DFT results

[r²SCAN on HSE06 geometries] β-silicon nitride (P6_3/m), Ge at the Si position, charge -1, spin 1/2, about Cs symmetry, nucleus: N with 2 Si at 1.70 Å and 1 Ge at 1.88 Å, 1.88 Å from the atom with the most spin (remark: this charge is never the stable one; in a test radical the isotropic part was over 25% off the all-electron value): ¹⁴N isotropic hyperfine coupling constant = 22.8 MHz, nitrogen-14 anisotropic hyperfine parameter (A∥ − a)/2 = 1.43 MHz